{"compound": "NiW₂P₃(001) surface", "space_group": "C2/m, #12", "system": "terminated by a half-occupied layer of P, with P and W beneath", "method": "r²SCAN", "vacuum work function [eV]": 4.69}
{"compound": "ZnMg₃Te₄", "space_group": "P4̄3m, #215", "system": "Li substituting for Zn (LiZn), in the growth regime where the defect forms most readily", "method": "r²SCAN+rVV10 with HSE06 band edges", "remark": "further charges may be stable", "defect formation energy E^f for a mid-gap Fermi level [eV]": 0.05}
{"compound": "YNbO4", "space_group": "C2/m", "system": "Y vacancy", "method": "r²SCAN with HSE06 band edges", "remark": "By its imaginary polar vibration the perfect crystal would distort at 0 K, and these numbers are for the undistorted form", "(2+/+) charge transition level above the VBM [eV]": 1.35, "(2+/+) charge transition level below the CBM [eV]": 3.51, "(+/3-) charge transition level above the VBM [eV]": 1.70, "(+/3-) charge transition level below the CBM [eV]": 3.17}
{"compound": "In₂Ca(101̄0) surface", "space_group": "P6₃/mmc, #194", "system": "terminated by a half-occupied layer of Ca, with In beneath", "method": "r²SCAN", "outward shift δz of outer Ca atoms with respect to mid-slab [Å]": -0.42}
{"compound": "MgHfN2", "space_group": "I41/amd", "system": "Ce on Mg's site", "method": "r²SCAN with HSE06 band edges", "(2+/+) charge transition level above the VBM [eV]": 1.77, "(2+/+) charge transition level below the CBM [eV]": 0.01, "(+/0) charge transition level above the VBM [eV]": 1.78, "(+/0) charge transition level below the CBM [eV]": 0.00}
{"compound": "rutile titanium dioxide", "system": "diffusion of interstitial Ag, charge state +2, unpaired electrons: 1", "method": "HSE", "remark": "The test that the top is a first-order saddle didn't settle; this method missed its lab check", "migration energy E_m parallel to [0 0 1] [eV]": 0.54}
{"compound": "C₃H₈Cl₅N₂NaO₂Os(100) surface", "space_group": "P1̄, #2", "system": "H-terminated, with H, C (out of CHN), N (out of HNClO), Cl, C, HClO (out of HNClO), H, HN (out of CHN), C, NaOs and H beneath, from the bulk band edges", "method": "HSE", "IP [eV]": 6.10}
{"compound": "Ni₃Fe₄P₆O₂₄(010) surface", "space_group": "P1̄, #2", "system": "terminated by a half-occupied layer of O, with a half-occupied layer of O and FeO beneath, from the bulk band edges", "method": "HSE", "CBM depth below vacuum [eV]": 4.88}
{"compound": "Mg₃GeN(110) surface", "space_group": "Pm3̄m, #221", "system": "terminated by a half-occupied layer of Mg, with MgGeN beneath", "method": "r²SCAN", "vacuum work function [eV]": 3.24}
{"compound": "chalcopyrite CuBS₂", "system": "neutral Cu vacancy defect (VCu), Cu-rich conditions", "method": "r²SCAN", "formation enthalpy [eV]": 0.42}
{"compound": "Cu₂Mg₂Sr₃P₄(101̄0) surface", "space_group": "P3̄m1, #164", "system": "terminated by a half-occupied layer of Sr, with MgCuP₂ beneath", "method": "r²SCAN", "remark": "The ionisation energy lies outside the usual range, so it may be wrong", "tensile surface stress τ averaged over in-plane directions [N/m]": -0.3}
{"compound": "Au₂Er₅Sb(001) surface", "space_group": "I4/mcm, #140", "system": "Sb-terminated, with 2 Er beneath", "method": "r²SCAN", "vacuum work function [eV]": 4.40}
{"compound": "TiRuRhGa", "space_group": "F-43m", "system": "(111) surface, ending in Rh over Ti", "method": "r²SCAN", "vacuum work function [eV]": 4.50}
{"compound": "Nb₂S₃(102̄) surface", "space_group": "P2₁/m, #11", "system": "S-terminated, with Nb (out of NbS) and S beneath", "method": "r²SCAN", "vacuum work function [eV]": 5.16}
{"compound": "ScAgGe", "space_group": "P-62m", "system": "(10-10) surface, ending in half a plane of Ag over Ge", "method": "r²SCAN", "vacuum work function [eV]": 4.29}
{"compound": "Sn₂CdCaSe₄", "space_group": "P2/m, #10", "system": "Sn vacancy defect (VSn), 1f (0, 0.5, 0.5), growth limit minimizing the defect's ΔH_f", "method": "r²SCAN+rVV10 with HSE06 band edges", "remark": "Its formation energy is below zero at every Fermi level, so either the crystal takes up this defect in bulk, or a competing phase that would limit it isn't listed", "formation energy in the 0 charge state with the Fermi level at the valence band maximum [eV]": -0.24, "formation energy in the -1 charge state with the Fermi level at the valence band maximum [eV]": -0.24, "formation energy in the -2 charge state with the Fermi level at the valence band maximum [eV]": -0.24}
{"compound": "indium phosphide (InP)", "system": "C substituting for P paired with Zn substituting for In (CP–ZnIn)", "method": "r²SCAN", "remark": "C_P–Zn_In(+2) can rearrange into a lower defect; the host may rearrange around C_P–Zn_In(+2)", "(2+/-) charge transition level above the VBM [eV]": -0.16}
{"compound": "Mo₂Zn₃O₉", "space_group": "P2₁/m, #11", "system": "H interstitial (Hᵢ)", "method": "r²SCAN with HSE06 band edges", "(+/0) charge transition level above the VBM [eV]": 3.38, "(+/0) charge transition level below the CBM [eV]": 1.11, "(0/-) charge transition level above the VBM [eV]": 3.65, "(0/-) charge transition level below the CBM [eV]": 0.84}
{"compound": "Ba3P6O6N8", "space_group": "P-3", "system": "interstitial N, in equilibrium with the phases into which the crystal would decompose", "method": "r²SCAN with HSE06 band edges", "remark": "further charges may be stable", "defect formation energy E^f for a mid-gap Fermi level [eV]": 2.48}
{"compound": "maricite-type VMgAgO₄", "system": "neutral Mg vacancy defect (Va_Mg), Mg-rich conditions", "method": "r²SCAN", "energy of formation with atoms fixed at their unrelaxed positions [eV]": 9.24}
{"compound": "rock-salt ytterbium monosulfide", "method": "r²SCAN", "nearest-neighbour Yb–S distance [Å]": 2.78}
{"compound": "Cu2MgSiSeS3", "space_group": "Cm", "system": "Zn on Cu's site, in the growth that favours it most", "method": "r²SCAN with HSE06 band edges", "formation energy in the +1 charge state with the Fermi level at the valence band maximum [eV]": -0.22, "formation energy in the -1 charge state with the Fermi level at the valence band maximum [eV]": 4.75}
{"compound": "AlN", "system": "Hf migration by the interstitial mechanism, wurtzite, charge +2", "method": "RPA+ on HSE06's orbitals", "remark": "this method missed its lab check", "(0 0 1) in-plane migration barrier [eV]": 2.30}
{"compound": "gallium arsenide (GaAs)", "system": "Be substituting for Ga paired with an As vacancy defect (BeGa–VAs)", "method": "HSE", "total spin moment for q = +2 [Bohr magnetons]": 0, "total spin moment for q = 0 [Bohr magnetons]": 0}
{"compound": "KLiWO4·H2O", "space_group": "Pbca", "system": "neutral K vacancy, K-rich", "method": "r²SCAN", "formation enthalpy [eV]": 6.18}
{"compound": "TiGeO₄", "space_group": "P2₁/c, #14", "system": "Pm substituting for Ti (PmTi)", "method": "r²SCAN with HSE06 band edges", "remark": "further charges may be stable; 4f levels left out", "(0/-) charge transition level above the VBM [eV]": 0.53, "(0/-) charge transition level below the CBM [eV]": 2.70}
{"compound": "NASICON-type NaHf₂As₃O₁₂", "system": "Si substituting for As (SiAs), in the growth regime where the defect forms most readily", "method": "r²SCAN with HSE06 band edges", "remark": "further charges may be stable", "formation energy in the +1 charge state with the Fermi level at the valence band maximum [eV]": 2.44, "formation energy in the 0 charge state with the Fermi level at the valence band maximum [eV]": 1.62, "formation energy in the -1 charge state with the Fermi level at the valence band maximum [eV]": 3.40}
{"compound": "ZrCuKSe₃(010) surface", "space_group": "Cmcm, #63", "system": "terminated by a half-occupied layer of K, with 2 Se beneath, from the bulk band edges", "method": "HSE", "IP [eV]": 2.44}
{"compound": "alpha-VIr", "space_group": "Cmmm", "system": "(100) surface, ending in half a plane of Ir over V", "method": "r²SCAN", "vacuum work function [eV]": 4.34}
{"compound": "Co₆MgAsP₃(011) surface", "space_group": "Amm2, #38", "system": "terminated by a half-occupied layer of AsP, with Co beneath", "method": "r²SCAN", "average surface energy [J/m2]": 1.71, "mean surface stress (f_xx + f_yy)/2 (tension positive) [N/m]": 2.1}
{"compound": "WBi₆O₁₂", "space_group": "R3̄, #148", "system": "Cl substituting for O (ClO), 18f site at (0.04, 0.17, 0.88)", "method": "r²SCAN+rVV10 with HSE06 band edges", "remark": "further charges may be stable", "full width at half maximum of the emission band at 300 K for hole capture at charge 0 [eV]": 0.57}
{"compound": "chondrodite (Mg₅Si₂O₈F₂)", "system": "(102̄) surface, F-terminated, with Mg beneath", "method": "r²SCAN", "surface energy σ [J/m2]": 1.30}